| Formula | Symmetry | Case | Method | Remark | Result |
|---|---|---|---|---|---|
| Ti5CrC2N4 | P1, No. 1 | neutral point defect H_i, 24-atom cell | r²SCAN | - | density of states within about 0.4 eV of the Fermi level 0.327 states/eV per atom; spin polarisation near the Fermi level -6.31 %; net spin moment of the cell 4.299 μB; largest spin moment on one atom 2.098 μB |
| AgAlTe2 | I-42d, No. 122 | point defect P_Te, 1 in 16 | HSE | doubtful: it includes the strain energy of another functional's geometry | substitution energy 1.55 eV |
| LaRhNiAl2 | P4/nmm, No. 129 | (100) slab, 6.4 Å film | HSEsol | doubtful | density of states within about 0.2 eV of the Fermi level 0.557 states/eV per atom |
| NbTe5 | Cmcm, No. 63 | point defect Hf_Nb, 1 in 6 | r²SCAN+D3(BJ) | - | lattice constant a 3.838 Å; lattice constant b 14.53 Å; lattice constant c 13.86 Å; mean distance from the doped site to its 8 nearest neighbours 2.941 Å; change in volume per atom 1.302 % |
| MgZnMo2N4 | P-3m1, No. 164 | point defect P_N (next to 3 Mg and 3 Mo), 1 in 16 | DFT-LDA | doubtful: it includes the strain energy of another functional's geometry | substitution energy 3.87 eV |
| LiCaUF8 | I-4, No. 82 | neutral point defect V_F (3-fold site), 33-atom cell | GGA-PBEsol | - | net spin moment of the cell 4 μB; largest spin moment on one atom 1.184 μB |
| Cs2NaFeCl6 double perovskite | - | (110) slab, 10.9 Å film | r²SCAN+rVV10 | - | ionization potential 6.59 eV |
| Sr2Ca2Si3GeN4 | Pm, No. 6 | - | PET-OMat-S (machine-learned potential) | - | elastic Debye temperature 403.3 K |
| SrAuCuSi2 | I-4m2, No. 119 | - | vdW-DF3-opt2 | doubtful: it includes the strain energy of another functional's geometry | energy of formation -0.45 eV per atom |
| MgZn2Te3 | Cmc21, No. 36 | neutral point defect V_Zn (site 1 of 2), 24-atom cell | r²SCAN | - | mean outward shift of the defect site's first shell of neighbours -0.060 Å; largest shift of a host atom 0.181 Å |
| zeta′-Au5Sn | - | point defect In_Au (next to 10 Au and 2 Sn), 1 in 20 | optB88-vdW | doubtful: it includes the strain energy of another functional's geometry | substitution energy -0.36 eV |
| K3BiAs6Se12 | P-3, No. 147 | neutral point defect Se_As, 44-atom cell | GGA-PBEsol | - | computed gap between filled and empty levels 0.000 eV |